DFT results

ScTaO₄ (C2/m)
functional: r2SCAN meta-GGA
density: 5.84 g/cm³
energy above competing phases: 53 meV/atom
cohesive energy: 7.32 eV/atom

KBaAu₂Sb₂ (P3̄m1)
functional: r2SCAN meta-GGA
density: 7.05 g/cm³
energy above competing phases: 12 meV/atom
cohesive energy: 3.25 eV/atom
states at Fermi level: 0.22 per eV per atom

Sr3Pt3Zn2 (Cmcm)
functional: r2SCAN meta-GGA
density: 8.79 g/cm³
energy above competing phases: 31 meV/atom
cohesive energy: 3.96 eV/atom
states at Fermi level: 0.35 per eV per atom

Mg₈Sn₈Sb₁₅O (C2)
functional: HSEsol
density: 4.84 g/cm³
energy above competing phases: 138 meV/atom

Ba₂MgBr₆ (P2₁/c)
functional: r²SCAN+rVV10
density: 4.49 g/cm³
energy above competing phases: 7 meV/atom
cohesive energy: 3.95 eV/atom

Mn₆Fe₇ (I4/mmm)
functional: r2SCAN meta-GGA
density: 7.12 g/cm³
energy above competing phases: 20 meV/atom
cohesive energy: 3.98 eV/atom
states at Fermi level: 0.70 per eV per atom

BaV₂O₆ (C222)
functional: r2SCAN meta-GGA
density: 3.92 g/cm³
energy above competing phases: -13 meV/atom
cohesive energy: 5.98 eV/atom

Pt₅Be₄Cd (P4/mmm)
functional: DFT-LDA
density: 15.55 g/cm³
energy above competing phases: -10 meV/atom
states at Fermi level: 0.16 per eV per atom

Fe3Pd2 (I4/mmm)
functional: r2SCAN meta-GGA
density: 9.40 g/cm³
energy above competing phases: 25 meV/atom
cohesive energy: 4.52 eV/atom
states at Fermi level: 0.56 per eV per atom

MgZn11Ti24O60 (Imm2)
functional: r2SCAN meta-GGA
density: 3.73 g/cm³
energy above competing phases: 115 meV/atom
cohesive energy: 5.96 eV/atom

HfTa₃B₄ (Pmm2)
functional: r2SCAN meta-GGA
density: 13.69 g/cm³
energy above competing phases: 1 meV/atom
cohesive energy: 7.74 eV/atom
states at Fermi level: 0.21 per eV per atom

Fe₂(CH₄N₂S)₂(NO)₄(S₂O₃) (P1̄)
functional: r²SCAN+rVV10
density: 2.15 g/cm³
energy above competing phases: 337 meV/atom
cohesive energy: 4.12 eV/atom

Lu₂CSe (P6₃/mmc)
functional: r2SCAN meta-GGA
density: 9.85 g/cm³
energy above competing phases: -96 meV/atom
cohesive energy: 6.10 eV/atom

Sb2AsSe2 (C2/m)
functional: r²SCAN+rVV10
density: 5.95 g/cm³
energy above competing phases: -4 meV/atom
cohesive energy: 3.01 eV/atom

rorisite (CaClF) (P4/nmm)
functional: r²SCAN+rVV10
density: 3.11 g/cm³
energy above competing phases: -44 meV/atom
cohesive energy: 5.07 eV/atom

Ag₁₆ZnGa₈Al₇Te₃₂ (I4̄)
functional: r²SCAN+rVV10
density: 5.69 g/cm³
energy above competing phases: 5 meV/atom
cohesive energy: 3.18 eV/atom
states at Fermi level: 0.18 per eV per atom